Calculated properties

r2SCAN gives yttrium palladium gallium silicide (Y2Pd3GaSi4) (space group P-4m2) an absorption cross section per particle volume (C_abs/V) for a small sphere immersed in water, 400 to 700 nm of 15 μm²/μm³ and an absorption cross section per particle volume (C_abs/V) for a small sphere immersed in water, 700 to 1350 nm of 7.2 μm²/μm³. r2SCAN predicts that strontium copper phosphide (Sr2Cu3P4) (space group Ibam) has an interband part of Im ε(ω) at a photon energy of 0.5 eV of 7.0, an interband part of Im ε(ω) at a photon energy of 0.75 eV of 3.1, an interband part of Im ε(ω) at a photon energy of 1 eV of 2.7, an interband part of Im ε(ω) at a photon energy of 1.25 eV of 3.3, an interband part of Im ε(ω) at a photon energy of 1.5 eV of 5.1 and an interband part of Im ε(ω) at a photon energy of 2 eV of 8.5. r2SCAN predicts that IrAgZn2 intermetallic (space group P4/mmm) has a Fermi-level DOS projected onto Ir 5d orbitals (per eV per Ir atom) of 0.41, a Fermi-level DOS projected onto Ag 4d orbitals (per eV per Ag atom) of 0.036 and a Fermi-level DOS projected onto Zn 3d orbitals (per eV per Zn atom) of 0.010. r²SCAN+rVV10 shifted to the HSE06 gap predicts that Ca3Sb2 (space group P-3m1) has a calculated optical absorption onset relative to Eg of 0.66 eV, a direct-transition absorption onset at α = 10 × 10⁴ cm⁻¹ of 2.35 eV, an α at 589 nm (direct transitions only) of 2.4 per μm and a η_max of an ideal 0.5 μm thick solar cell (direct transitions only) of 13.7 %. r²SCAN+rVV10 predicts that barium silver selenide (BaAg2Se2) (space group P-3m1) (remark: elastically unstable) has a density ρ of 6.48 g/cm^3. r2SCAN predicts that BeLiBO3 (space group P-1) has a Be quadrupolar coupling magnitude of 0.431 MHz, a maximum beryllium nuclear quadrupole resonance (NQR) frequency of 0.239 MHz, an electric field gradient Vzz at B of 2.77 ×10²¹ V/m², an asymmetry parameter of the electric field gradient at B of 0.24, a B quadrupolar coupling magnitude of 2.72 MHz and a maximum boron nuclear quadrupole resonance (NQR) frequency of 1.37 MHz. r2SCAN predicts that Ti3IrGa2 (space group P4/mmm) has a D(EF) of 0.69 per eV per atom. HSE06 predicts that cesium potassium iron chloride (CsKFeCl4) (space group P21) has a calculated energy band gap of 3.6 eV.